NaNbO2F2 in P21/c; r²SCAN+rVV10; magnetic moment per atom: 0.00 μB/atom
Br3RbSn in R-3; r²SCAN+rVV10; magnetic moment per atom: 0.00 μB/atom
Mo2Nb2O11 in C2; r²SCAN+rVV10; magnetic moment per atom: 0.00 μB/atom
schafarzikite-type MgO4Sb2; r2SCAN meta-GGA; magnetic moment per atom: 0.00 μB/atom
AlF4Li in F-43m; r2SCAN meta-GGA; magnetic moment per atom: 0.00 μB/atom
LiDyPb2 in P4/mmm; DFT (PBEsol) (remark: 4f moments left out); magnetic moment per atom: 0.00 μB/atom
AsCa4OSb in I4mm; r2SCAN meta-GGA; magnetic moment per atom: 0.00 μB/atom
Br3Cd2I in Pm; HSE06+D3; magnetic moment per atom: 0.00 μB/atom
Rb2PdC2 in P-3m1; r2SCAN meta-GGA; magnetic moment per atom: 0.00 μB/atom
CaOsBeH6 in R3m; DFT (PBE); magnetic moment per atom: 0.00 μB/atom
AlTeBr3Cl4 in P3; r²SCAN+D4; magnetic moment per atom: 0.00 μB/atom
F3GeRb in R3m; r2SCAN meta-GGA; magnetic moment per atom: 0.00 μB/atom
F3Mg3N in Pm-3m; r2SCAN meta-GGA; magnetic moment per atom: 0.00 μB/atom
Cs2MgMnBr6 in Fm-3m; r²SCAN+rVV10; magnetic moment per atom: 0.00 μB/atom
Br6P2Pd in R-3; rev-vdW-DF2; magnetic moment per atom: 0.00 μB/atom
AlCl2La3 in P4/mmm; r²SCAN+rVV10; magnetic moment per atom: 0.10 μB/atom
Cs3O4P in Cm; DFT (PBEsol); magnetic moment per atom: 0.00 μB/atom
AsISe in P3m1; r2SCAN meta-GGA; magnetic moment per atom: 0.00 μB/atom
CN2Zn in I-42d; r²SCAN+D4; magnetic moment per atom: 0.00 μB/atom
NbP3 in Pnma; r2SCAN meta-GGA; magnetic moment per atom: 0.00 μB/atom
BaPdAl in P213; DFT (PBEsol); magnetic moment per atom: 0.00 μB/atom
Cu2Li3O6Sb in Fddd; r2SCAN meta-GGA; magnetic moment per atom: 0.00 μB/atom
Co2PaU in Pmma; r2SCAN meta-GGA (remark: the magnetic order is undecided); magnetic moment per atom: 0.50 μB/atom
BrINb2O4 in Pm; rev-vdW-DF2; magnetic moment per atom: 0.00 μB/atom
HgO4Re in P-1; r2SCAN meta-GGA; magnetic moment per atom: 0.00 μB/atom
NbPRu in Pnma; r2SCAN meta-GGA; magnetic moment per atom: 0.00 μB/atom
CaNNbO2 in Pmc2_1; r2SCAN meta-GGA; magnetic moment per atom: 0.00 μB/atom
As3Li4Ta in Ibca; r2SCAN meta-GGA; magnetic moment per atom: 0.00 μB/atom
LaTe2 in P4/nmm; r2SCAN meta-GGA; magnetic moment per atom: 0.00 μB/atom
Rb2MgH2F2 in I4/mmm; r2SCAN meta-GGA; magnetic moment per atom: 0.00 μB/atom
BaSe2 in I4/mcm; r²SCAN+rVV10; magnetic moment per atom: 0.00 μB/atom
Mo2O8RbSc in P-3m1; r2SCAN meta-GGA; magnetic moment per atom: 0.00 μB/atom